AM05 predicts that HfSiS (P4/nmm) (+2% biaxial strain in the (001) plane) has an E$_{strained}$ − E$_{unstrained}$ of 12.37 meV/atom and a mean biaxial stress (tension positive) of 6.053 GPa.
PET-OMAD-S (machine-learned potential) predicts that Mg$_{2}$O$_{5}$Zn$_{3}$ (R$\bar{3}$m) (+1% strain applied along the [11$\bar{2}$0] axis) has an E$_{strained}$ − E$_{unstrained}$ of 0.700 meV/atom and a uniaxial stress σ (positive in tension) of 2.334 GPa.
PBEsol gives half-Heusler NiSnZr (F$\bar{4}$3m) (-2% equibiaxial strain in (001)) an E$_{strained}$ − E$_{unstrained}$ of 14.29 meV/atom and a mean biaxial stress (tension positive) of -6.284 GPa.
PBEsol gives delafossite CuInO$_{2}$ (R$\bar{3}$m) (+1% biaxial (10$\bar{1}$0) strain at constant perpendicular cell length) an E$_{strained}$ − E$_{unstrained}$ of 2.829 meV/atom and a mean biaxial stress (tension positive) of 3.470 GPa.